| crystal | symmetry | functional | hole conductivity effective mass (directional harmonic mean) [m₀] |
|---|---|---|---|
| Zr₂Ir₂BiSb | P4̄m2, no. 115 | optB88-vdW | 0.245 |